crystal, symmetry, system, theory, remark, work function Φ [eV]
Ta4AuSiC2, P-6m2, "(11-20) surface plane, 4.8 Å thick", r2SCAN+D3(BJ), -, 4.14
MgPtPd4, Cmmm, "(100) surface, 3.9 Å film", r²SCAN, -, 4.71
Y2HfN3, I4/mmm, "(110) surface plane, 9.5 Å thick", HSE06, doubtful, 1.52
IrAl3, P42/mnm, "(100) surface plane, 13.1 Å thick", HSE06, -, 4.35
TaS5, P21/m, "sheet, 2 layers", r²SCAN, doubtful, 4.91
La3GeS2, Immm, "(001) surface plane, 6.3 Å thick", HSE06, -, 2.10
Sr2CaZn9, C2/m, "(100) surface plane, 4.5 Å thick", r2SCAN+SOC, -, 2.94
Ca3Ni4In4, -, "slab model of the (001) surface, slab thickness of about 8 Å, indexed in the ordered cell, In atoms nearest the surface replaced with Tl", HISS, doubtful: this k-mesh is coarse for a metal, 3.94
Ir2PdNi, R-3m, "(11-20) surface plane, 8.1 Å thick", r²SCAN, -, 4.82
La6In2Al, P-62m, "(10-10) surface plane, 7.3 Å thick", r2SCAN+SOC, -, 2.98
alpha-triniobium octabromide, -, "atomically thin sheet, thickness 1 layer", LDA, -, 4.67
HfZrTi2N4, P4mm, "(110) surface plane, 6.6 Å thick", r²SCAN, -, 2.31
CoCu5Al, R3m, "(11-20) surface plane, 3.8 Å thick", r²SCAN, -, 4.51
La2PdGa10, I4/mmm, "(101) surface plane, 12.9 Å thick", WC, -, 3.97
Zr6CO2, -, "(10-10) film, about 15 Å thick (on the ordered crystal's own axes), with S for the outermost O", PBEsol, -, 3.48
TiNi2Al, Fm-3m, "(110) surface plane, 6.2 Å thick", r²SCAN, -, 4.23
ZrTiCu, P4/nmm, "(100) surface plane, 6.1 Å thick", HSE06, -, 3.30
HfMoGe, Pnma, "(100) surface plane, 7.0 Å thick", HSE12s, -, 3.02
CoNiCu2, P-6m2, "(11-20) surface plane, 7.4 Å thick", r²SCAN, -, 4.43
Zr6In2N, Fm-3m, "(111) surface plane, 5.1 Å thick", HSE06, -, 4.24
MgScS2, R-3m, "(11-20) surface, 10.8 Å film", PBEsol, -, 3.26
GdCu, -, "slab model of the (110) surface, thickness ≈ 12 Å, Mg substituted for the outermost Cu", HSE06, -, 3.86
Y3CoTe, P21/m, "(010) surface plane, 5.8 Å thick", PBEsol, -, 2.85
Ta3Nb2Au, P4/mmm, "(101) surface plane, 12.6 Å thick", r2SCAN+SOC, -, 3.61
Ti2TaMo3, -, "slab model of the (110) surface, thickness ≈ 9 Å, Zr substituted for the outermost Ti", PBEsol, -, 4.36
HfTi3Bi2P2, P3m1, "(11-20) surface, 7.3 Å film", r2SCAN+D3(BJ)+SOC, -, 4.21
Mg5Sn2, Ibam, "(110) surface plane, 13.1 Å thick", BLYP, -, 3.22
Mg5LaAg4, P4/mmm, "(110) surface plane, 9.3 Å thick", r²SCAN, -, 3.71
Hf2ZnC, -, "slab model of the (10-10) surface, slab thickness of about 8 Å, indexed in the ordered cell, Zn atoms nearest the surface replaced with In", LDA, -, 3.82
CrPtNi3, C2/m, "(100) surface plane, 12.7 Å thick", r²SCAN, -, 4.47
Co6Ga5Ge, Cmmm, "(010) surface plane, 6.0 Å thick", r²SCAN, doubtful, 4.76
Nb2In5, P4/mbm, "(100) surface, 15.0 Å film", rev-vdW-DF2, -, 4.37